Simulation summary

crystal  space group  system  functional  remark  result
CH3_ads → CH2_ads + H_ads on silicon-terminated TaSi2(10-12)  -  -  r²SCAN+rVV10//rev-vdW-DF2  not checked against measurements; the surface itself rearranges  reaction energy with each species adsorbed separately 0.18 eV
Ru2Al3  I4/mmm  Mg on Ru's site  PBEsol + defect scattering theory  not checked against measurements  Tr(Δρ0)/(3c) (c → 0) 31.3 μΩ cm per at.%
β-Si3N4 (0001) surface with NH2 and NH densities of 6.0 and 6.0 nm⁻², respectively  -  reaction N-MoCl4* + NH3 + NH3 → N-MoCl3(NH2)* + NH3·HCl (co-reactant's ligand exchange; following N-H* + MoCl5 → N-MoCl4* + HCl; the grafted Mo is bonded to one N of the surface; one surface proton has also moved), 1.50 nm² surface cell  ωB97M-V//r²SCAN+rVV10  not checked against measurements  co-adsorption energy of both molecules before reaction, negative if bound -1.36 eV; reaction energy ΔE, separated reactants → adsorbed products (before desorption) -0.63 eV
diamond cubic Si  No. 227  B at a substitutional site next to Zn at a substitutional site (BSi–ZnSi), M_tot = 0 μ_B at q = -1, M_tot = 1 μ_B at q = -2  DFT-HSE06  the pair isn't bound at some charges; such values missed their lab check  reorganisation energy λ for q = -1, starting at the q = -2 equilibrium geometry 0.26 eV; SHR in charge state -1, from the geometry of charge state -2 19; effective vibrational energy ħΩ of the charge -1 state along the -1/-2 configuration coordinate 14 meV; reorganisation energy λ for q = -2, starting at the q = -1 equilibrium geometry 0.27 eV; SHR in charge state -2, from the geometry of charge state -1 16; effective vibrational energy ħΩ of the charge -2 state along the -1/-2 configuration coordinate 17 meV
amorphous Al2O3 with 7.2 OH/nm²  -  dicarbonyl(methylcyclopentadienyl)(nitrosyl)molybdenum adsorbed, in-plane cell area 1.11 nm², pressure of the gas 10 Pa  transition-state theory on rev-vdW-DF2//r²SCAN+rVV10  not checked against measurements; one patch of a glass that a learned potential made; the slab has a lower form  log10(equilibrium coverage) of the molecularly adsorbed species at 250 °C, as a fraction of sites and with reactions neglected -6.3
NbF4 + Cl⁺ + 2e⁻ channel in the electron ionization of gas-phase NbF4Cl  -  -  r²SCAN-D4//ωB97X-D3(BJ)  not checked against measurements  reaction threshold energy from thermochemistry at 0 K 16.89 eV
gaseous Cu(OH)  -  name: hydroxocopper  ωB97X-D3(BJ)  -  ZPE correction 0.325 eV
pristine NiSi(010) in the Pnma setting with b as the smallest lattice parameter  -  Si atom (bonded to O and 3 C) of intact adsorbed SiMe3(OMe), θ = 0.89 nm⁻²  RPBE ΔSCF on r²SCAN+rVV10 geometries  its lab check passed, but had no case like this; the thin slab distorts; the surface is metastable, as it has a lower form; the hole is probably overscreened in this small cell  EB(Si 2p3/2) (EF = 0, calibrated to one experimental line) 102.09 eV; Si 2p3/2 core-level shift with respect to the substrate line 2.41 eV
elementary step H2O* → OH* + H* at the Al/Co-terminated (110) surface of CoAl  -  -  RPBE//rev-vdW-DF2  not checked against measurements  reaction energy with each species adsorbed separately -0.79 eV
LiNbO3-type LiO3Ta  -  Ru replacing Ta (RuTa)  G0W0@r²SCAN + r²SCAN relaxation energies  less sure for a partly filled d or f shell; the host's gap is unsure; not converged with the cell's size; not checked against measurements  triple acceptor level (2-/3-) above Ev 4.58 eV
α-quartz SiO2(0001) with 9.7 geminal silanols per nm²  -  recoil ejection of Si(OH)2 from the surface, kick along the outward normal to the group Si(OH)2 as a whole, which has 2 Si-O bonds to the surface and whose Si lies 1.00 Å below the highest atom, 1.44 nm² cell at 0 K, one trajectory after a recoil of 17.04 eV  r²SCAN molecular dynamics  may be off, as the trajectory didn't conserve energy well  vertical displacement of Si(OH)2 at 7.45 fs 0.530 Å; vertical displacement of Si(OH)2 at 16.48 fs 1.07 Å; vertical displacement of Si(OH)2 at 26.6 fs 1.54 Å; vertical displacement of Si(OH)2 at 42.45 fs 2.01 Å; vertical displacement of Si(OH)2 at 72.28 fs 2.51 Å; vertical displacement of Si(OH)2 at 119.58 fs 3.01 Å
wurtzite AlN  No. 186  Ge replacing N (GeN), charge +2, spin 3/2, about C3v symmetry, nucleus: Al with 4 N at 1.86 to 2.11 Å, 1 Ge at 2.44 Å and 3 Al at 2.61 Å, 2.44 Å from the atom with the most spin  PBEsol on HSE06 geometries  the isotropic part lacks core polarization  ²⁷Al isotropic hyperfine coupling constant -7.67 MHz; b(²⁷Al) = (A∥ − A_iso)/2 2.73 MHz
SiO2 on Si(110) (model 2)  -  O atom (bonded to 2 Si at 1.61 to 1.68 Å with an angle of 152°; 3.5 Å from the defect's centre; at the interface) at a Si dangling bond (backed by three Si, a centre of the Pb family) (charge -1; 0.9 Å into the Si from the interface) in a stack  PBEsol ΔSCF on HSE06 geometries  atoms' shifts narrowly missed their lab check; one small model of the interface  EB(O 1s, with defect) − EB(O 1s, same atom without defect) -0.46 eV; O 1s core-level shift in the initial-state approximation, with respect to the same atom in the absence of the defect -0.44 eV; O 1s chemical shift due to final-state effects, relative to the same atom in the defect-free system -0.02 eV
amorphous In-Ga-Zn oxide (In:Ga:Zn = 2:1:1)  -  metal with the most spin at an O vacancy (charge +1)  DFT-r2SCAN  not checked against measurements; a learned potential made the glass; this method's Ga and In couplings were 30 to 70% too small in two measured radicals; the isotropic part lacks core polarization; such forms are almost never the stable ones; some sites may ionize in a larger cell  isotropic ⁶⁹Ga hyperfine coupling (mean over 5 sites where that is Ga) 1637 MHz; isotropic ⁶⁹Ga hyperfine coupling (lowest of 5 sites where that is Ga) 617 MHz; isotropic ⁶⁹Ga hyperfine coupling (highest of 5 sites where that is Ga) 2224 MHz; scatter (1σ) of the isotropic ⁶⁹Ga hyperfine coupling (over 5 sites where that is Ga) 603 MHz
baddeleyite-type HfO2  -  Al replacing Hf (AlHf), q = -1, defect density 1×10²⁰ cm⁻³, RTA at 300 K, without phonon-carrier scattering  r²SCAN + T-matrix and Boltzmann transport  this method missed its lab check on dopants that give free carriers; the defect's scattering is probably a little low; the host's anharmonic force constants fit less well than usual  frequency below which phonons carry 50% of the heat 2.1 THz; phonon mean free path ℓ at which the normalised accumulated κ is 50% 41 nm
isolated S⁰–Ar⁰ atom pair  -  lowest state found, E(AB) − E(A) − E(B)  scalar-relativistic Hartree-Fock  not checked against measurements  interatomic potential at 0.15 Å 10236.4 eV; interatomic potential at 0.2 Å 5883.0 eV; interatomic potential at 0.25 Å 3724.3 eV; interatomic potential at 0.3 Å 2565.9 eV; interatomic potential at 0.35 Å 1828.6 eV; interatomic potential at 0.4 Å 1296.7 eV
bare Ru(0001)  -  reaction [C2H2N3]H* + HfCl4 → [C2H2N3]HfCl3* + HCl at a full inhibitor layer of 1,2,4-triazole (bound by triazole → C2H3N3*; 3.8 per nm²), 1.57 nm² cell  rev-vdW-DF2//r²SCAN+rVV10  not checked against measurements  energy of the separated products relative to the separated reactants -0.53 eV
wurtzite GaN with Be on 8.33% of the cation sites and Si on 8.33% of the cation sites  -  stress-free, one quasi-random Ga40Be4Si4N48 cell  DFT-r2SCAN  not checked against measurements  longitudinal wave velocity along the c axis at constant electric displacement 8.36 km/s
wurtzite GaN  No. 186  N interstitial next to a N interstitial (N_i–N_i), charge +1, spin 1/2, about C1 symmetry, nucleus: Ga with 4 N at 1.85 to 2.01 Å and 2 Ga at 2.72 to 2.73 Å, 1.85 Å from the atom with the most spin  PBEsol on HSE06 geometries  the sign means little, as η is near 1  ⁶⁹Ga quadrupole coupling constant 51.9 MHz
ligand loss from adsorbed Al(CH3CH(CH2)CH3) yielding one Al adatom and adsorbed CH3CH(CH2)CH3 on Al-terminated Al3Ti(110)  -  -  RPBE//rev-vdW-DF2  this method puts whole depositions too far uphill  reaction energy with each species adsorbed separately 0.52 eV
the gas-phase ligand exchange SiH2Cl2 + Zn(C2H5)2 → SiH2ClCH2CH3 + Zn(C2H5)Cl  -  -  ωB97M-V//ωB97X-D3(BJ)  not checked against measurements  singlet TS enthalpy relative to isolated reactants (T = 298 K) 76.8 kJ mol⁻¹
Pt(CH3) adsorbed on Pt(111)  -  -  r²SCAN+rVV10//rev-vdW-DF2  the same calculation in rev-vdW-DF2 missed its lab check  formation energy relative to Pt(s), CH4(g) and H2(g) 1.04 eV
isolated Sc⁰–W⁰ atom pair  -  lowest state found, E(AB) − E(A) − E(B)  scalar-relativistic MP2  not checked against measurements; lacks spin-orbit coupling, which matters here; far from CCSD(T), as second order isn't enough  interatomic potential at 1.4 Å 15.12 eV; interatomic potential at 1.5 Å 7.290 eV; interatomic potential at 1.6 Å 2.768 eV
CHCHCHC on N/Rh(111) at an N precoverage of 4.0 atoms/nm²  -  surface cell area 1.01 nm²  r²SCAN+rVV10//rev-vdW-DF2  the same calculation in rev-vdW-DF2 missed its lab check on clean surfaces; the layer rearranges into a higher form than its reference, and a lower one may exist; the slab's lower magnetic state isn't used  energy of formation from CH4(g) and H2(g) 4.68 eV; change in adsorbate binding energy from the clean surface (positive = weakened, negative = strengthened) 0.67 eV